Simulation summary

| crystal | space group | functional | net spin moment [μ_B/atom] |
|---|---|---|---|
| Ba₂MnInF₉ | P2₁, #4 | r2SCAN | 0.4 |